Simulation summary

Compound	Space group	Case	Method	Remark	Result
α-quartz SiO$_2$(10$\bar{1}$0) (vicinal silanol density 7.6 nm⁻²)	-	surface Si atom (bonded to 3 O, and to O of the adsorbate; 1.2 Å below the adsorbate-free surface's top heavy atom) beside adsorbed atomic O, surface coverage 0.76 nm⁻²	r2SCAN on r2SCAN+rVV10 geometries	at best metastable, as a reacted form is lower; a bond of the surface opens	ground-state QTAIM charge of Si 3.22 e; Bader atomic charge q(Si) in the core-hole final state, hole charge counted 3.47 e
initially bare bixbyite Y2O3(111), after replacing 0.5 O per nm² by S	-	1.94 nm² cell	r2SCAN+rVV10	from a provisional projection	⟨ICOHP⟩ of intact Y–O back bonds, before modification, surface Y sites taking up 1 added S -3.50 eV; final-state average ICOHP of the unbroken back bonds to O of surface Y atoms having 1 added S neighbours -3.63 eV
SiH$_2$Cl$_2$(ads) → SiHCl$_2$(ads) + H(ads) over Cp-precovered (1.9 per nm²) Ni/Si-terminated NiSi(111)	-	in-plane cell area 1.54 nm²	rev-vdW-DF2	this method missed its lab check on clean surfaces' barriers; getting through the layer probably has a higher barrier; no saddle, as the path falls straight to the products; the top lies below the separated reactants or products	E$_{max}$(proposed path) − E(separately adsorbed products) 1.35 eV; E$_{max}$ of the proposed path vs. gas-phase reactant -0.47 eV
Si$_2$H$_6$* dissociation to 2 SiH$_3$* on the Mo(321) surface covered with 3.0 (CH$_3$)$_3$CN per nm²	-	in-plane cell area 1.67 nm²	harmonic transition-state theory on r2SCAN+rVV10//rev-vdW-DF2	the same calculation in rev-vdW-DF2 missed its lab check on clean surfaces' barriers; the layer has a lower arrangement that the search missed; the layer rearranges into a higher form than its reference, and a lower one may exist; the search may have missed a lower arrangement of the layer; the path may rise further; only an estimate, as no saddle converged; may be too fast, as any rise to the separated fragments isn't counted; further bonds break past the saddle	log10(k$_{rev}$/s⁻¹) at 300 °C, per site at unit coverages -18.6
ferroelectric LiNbO3	R3c	Cd on Nb's site	r²SCAN	the spin is unsure	on-site magnetic moment of Cd in the +2 charge state, integrated over the PAW sphere 0.04 μ_B
the reaction CH3CH(CH3)NCCH3* → CH3CH(CH3)NCCH2* + H* on Al/Cu-terminated η2-CuAl(001) (axes b < c < a)	-	-	optB88-vdW//rev-vdW-DF2	the same calculation in rev-vdW-DF2 missed its lab check	forward activation barrier from the adsorbed reactant 1.05 eV
Zn substituting for one N atom 0.8 Å below the N-terminated (10$\bar{1}$1) surface of TaN in the ε phase	-	Zn does not stay on-site when relaxed	r2SCAN+rVV10 on rescaled rev-vdW-DF2 geometries	the same calculation in rev-vdW-DF2 missed its lab check on pure metals	ΔE$_{sub}$ for Zn replacing N, bulk Zn and gas-phase NH$_3$ − 3/2 H$_2$ references 1.64 eV; segregation energy ΔE$_{seg}$ referenced to a like site 4.8 Å beneath the surface (negative values favour this site) -6.10 eV
parallel (P) GaSe-type AlS on PtS$_2$, stacked AbC AbbA from bottom to top	-	sites labeled bottom to top, uppercase for anions and lowercase for cations, strained to the same lattice parameter	optB86b-vdW	not checked against measurements	interlayer distance between facing atomic planes 2.999 Å; Δφ (electrostatic potential in vacuum, above minus below) 260.9 mV; interlayer shear phonon frequency with the layers treated as rigid 21.2 cm⁻¹; interlayer breathing mode frequency in the rigid-layer approximation 33.4 cm⁻¹
elementary step NbBr$_5$* → NbBr$_4$* + Br* on the Si termination of NbSi$_2$(10$\bar{1}$2) at 5.2 nm⁻² I precoverage	-	in-plane cell area 1.53 nm²	harmonic transition-state theory on rev-vdW-DF2	this method missed its lab check on clean surfaces' barriers; an adsorbed state may be short-lived; the saddle has no imaginary mode on a rigid slab; the surface itself rearranges; the layer rearranges into a higher form than its reference, and a lower one may exist; may be too fast, as any rise to the separated fragments isn't counted	log10 of the forward rate constant in s⁻¹ at 200 °C -1.7; log10 of the forward rate constant in s⁻¹ at 300 °C 0.4; log10 of the forward rate constant in s⁻¹ at 400 °C 1.9
β-Ga$_2$O$_3$	C2/m	complex formed by gallium-site tin and oxygen-site nitrogen, global-minimum configuration found for each charge state	HSE	not checked against measurements	algebraically smallest eigenvalue of P$_{ij}$, the elastic dipole tensor, in the 0 charge state (positive if the crystal expands) 8.9 eV; intermediate eigenvalue of the elastic dipole tensor in charge state 0 (positive for lattice expansion) 10.1 eV; maximum eigenvalue of the elastic dipole tensor P$_{ij}$ for q = 0 (positive = expansive) 11.1 eV
4H-SiC	P63mc	Sc on Si's site next to interstitial F, 4H polytype, charge -1, spin 1/2, on the quasi-cubic site of Si, about C1 symmetry, nucleus: Si with 4 C at 1.87 to 1.91 Å, 1.89 Å from the atom with the most spin	DD-PBE0 on HSE06 geometries	this charge is never the stable one	integrated spin magnetization in the atom's Voronoi volume 0.001 electrons
gas-phase oxidative addition Rh(C2H4)Cp + H2S → RhH(C2H4)Cp(SH)	-	-	ωB97X-D3(BJ)	-	ΔS$_{rxn}$ at 298 K and 1 bar -153.9 J/(mol K); zero-point energy correction to the reaction enthalpy 12.9 kJ/mol